| compound | symmetry | case | experiment | theory | remark | result |
|---|---|---|---|---|---|---|
| SrGe2Te3 | P-3m1 | - | - | PET-OMat-S (machine-learned potential) | - | Hill-averaged shear modulus G$_{H}$ 26.34 GPa; polycrystalline Young's modulus (Hill) 65.61 GPa; elastic modulus C$_{11}$ 74.95 GPa; elastic modulus C$_{12}$ 18.70 GPa; elastic modulus C$_{13}$ 32.79 GPa; elastic modulus C$_{33}$ 69.18 GPa |
| NiCu2Al4 | Cmmm | - | - | HSEsol | doubtful: the k-mesh, or the interpolation on it, may be too coarse | Hill-averaged shear modulus G$_{H}$ 89.25 GPa; polycrystalline Young's modulus (Hill) 218.7 GPa |
| TePCl | P3m1 | on the lattice of TeAsCl | - | PBEsol+D3 | - | Hill-averaged shear modulus G$_{H}$ 20.91 GPa; polycrystalline Young's modulus (Hill) 50.32 GPa; elastic modulus C$_{11}$ 84.06 GPa; elastic modulus C$_{12}$ 16.04 GPa; elastic modulus C$_{13}$ 15.01 GPa |
| Nb | Fd$\bar{3}$m | - | Nb (Im-3m): shear modulus = 38 GPa (annealed), transverse speed of sound = 2.076 km/s (298 K, quasi-isotropic); Nb (bcc, Im-3m): Young's modulus = 104.9 GPa (polycrystal, 298 K), Poisson's ratio = 0.38 (293 K), longitudinal speed of sound = 5100 m/s, or 5.1 km/s (293 K) | ADP (force field) | - | Hill-averaged shear modulus G$_{H}$ 49.03 GPa; polycrystalline Young's modulus (Hill) 133.7 GPa; E − E$_{bcc}$ 240.4 meV/atom; VRH Poisson's ratio 0.364; polycrystalline longitudinal sound velocity 5.263 km s⁻¹; shear sound speed (polycrystalline) 2.436 km s⁻¹ |
| MgLa$_{3}$O | Pm$\bar{3}$m | - | - | MACE-MPA-0 (machine-learned potential) | - | Hill-averaged shear modulus G$_{H}$ 27.58 GPa; polycrystalline Young's modulus (Hill) 70.40 GPa; elastic modulus C$_{11}$ 83.20 GPa; elastic modulus C$_{12}$ 37.10 GPa; elastic modulus C$_{44}$ 31.09 GPa; VRH Poisson's ratio 0.276 |
| Ba$_{3}$Au$_{2}$P$_{4}$ | C2/m | - | - | PET-OMat-S (machine-learned potential) | - | Hill-averaged shear modulus G$_{H}$ 30.76 GPa; polycrystalline Young's modulus (Hill) 78.00 GPa; VRH Poisson's ratio 0.268; polycrystalline longitudinal sound velocity 3.811 km s⁻¹; shear sound speed (polycrystalline) 2.146 km s⁻¹; Debye characteristic temperature from elastic data 240.9 K |
| Ni$_{7}$Pd$_{2}$ | P$\bar{6}$2m | - | - | MACE-MPA-0 (machine-learned potential) | - | Hill-averaged shear modulus G$_{H}$ 37.63 GPa; polycrystalline Young's modulus (Hill) 105.6 GPa; elastic modulus C$_{11}$ 245.5 GPa; elastic modulus C$_{12}$ 180.9 GPa; elastic modulus C$_{13}$ 112.5 GPa; elastic modulus C$_{33}$ 332.8 GPa |
| Ti5In4Si | P4/mmm | - | - | MACE-MPA-0 (machine-learned potential) | - | Hill-averaged shear modulus G$_{H}$ 48.21 GPa; polycrystalline Young's modulus (Hill) 125.0 GPa; elastic modulus C$_{11}$ 157.7 GPa; elastic modulus C$_{12}$ 60.06 GPa; elastic modulus C$_{13}$ 82.90 GPa; elastic modulus C$_{33}$ 154.0 GPa |
| Sc2Sn2O7 | C2/m | - | - | DFT (PBEsol) | - | Hill-averaged shear modulus G$_{H}$ 38.57 GPa; polycrystalline Young's modulus (Hill) 104.2 GPa; VRH Poisson's ratio 0.351; polycrystalline longitudinal sound velocity 6.036 km s⁻¹; shear sound speed (polycrystalline) 2.893 km s⁻¹ |
| Mn2Pt2PdNi | P4mm | - | - | PET-OMat-S (machine-learned potential) | - | Hill-averaged shear modulus G$_{H}$ 58.22 GPa; polycrystalline Young's modulus (Hill) 154.1 GPa; elastic modulus C$_{11}$ 218.3 GPa; elastic modulus C$_{12}$ 81.55 GPa; elastic modulus C$_{13}$ 131.4 GPa; elastic modulus C$_{33}$ 183.8 GPa |
| Al5N2P2As | I-4m2 | - | - | PET-OMat-S (machine-learned potential) | - | Hill-averaged shear modulus G$_{H}$ 53.66 GPa; polycrystalline Young's modulus (Hill) 137.3 GPa; elastic modulus C$_{11}$ 190.5 GPa; elastic modulus C$_{12}$ 44.69 GPa; elastic modulus C$_{13}$ 83.36 GPa; elastic modulus C$_{33}$ 131.3 GPa |
| MgTiNi$_{4}$ | F$\bar{4}$3m | on the lattice of MgZrNi4 | - | SevenNet-l3i5 (machine-learned potential) | - | Hill-averaged shear modulus G$_{H}$ 47.61 GPa; polycrystalline Young's modulus (Hill) 125.7 GPa; elastic modulus C$_{11}$ 163.3 GPa; elastic modulus C$_{12}$ 92.74 GPa; elastic modulus C$_{44}$ 58.22 GPa; VRH Poisson's ratio 0.320 |
| Li$_{2}$BaSiO$_{4}$ | I$\bar{4}$2m | on the lattice of Li2BaGeO4 | - | MACE-MPA-0 (machine-learned potential) | - | Hill-averaged shear modulus G$_{H}$ 28.45 GPa; polycrystalline Young's modulus (Hill) 73.96 GPa; elastic modulus C$_{11}$ 103.8 GPa; elastic modulus C$_{12}$ 57.01 GPa; elastic modulus C$_{13}$ 37.95 GPa; elastic modulus C$_{33}$ 87.26 GPa |
| RuNi2Ga | P4/mmm | - | - | MACE-MPA-0 (machine-learned potential) | - | Hill-averaged shear modulus G$_{H}$ 66.06 GPa; polycrystalline Young's modulus (Hill) 176.3 GPa; elastic modulus C$_{11}$ 216.9 GPa; elastic modulus C$_{12}$ 180.1 GPa; elastic modulus C$_{13}$ 137.1 GPa; elastic modulus C$_{33}$ 254.6 GPa |
| Ag5GaAs | P4/mmm | - | - | PET-OMat-S (machine-learned potential) | - | Hill-averaged shear modulus G$_{H}$ 17.45 GPa; polycrystalline Young's modulus (Hill) 48.41 GPa; elastic modulus C$_{11}$ 98.69 GPa; elastic modulus C$_{12}$ 44.81 GPa; elastic modulus C$_{13}$ 68.88 GPa; elastic modulus C$_{33}$ 83.06 GPa |
| Rb$_{3}$KIn$_{4}$As$_{4}$H$_{4}$ | R3m | - | - | PET-OMAD-S (machine-learned potential) | - | Hill-averaged shear modulus G$_{H}$ 15.56 GPa; polycrystalline Young's modulus (Hill) 39.06 GPa; elastic modulus C$_{11}$ 58.48 GPa; elastic modulus C$_{12}$ 24.00 GPa; elastic modulus C$_{13}$ 13.02 GPa; elastic modulus C$_{33}$ 34.43 GPa |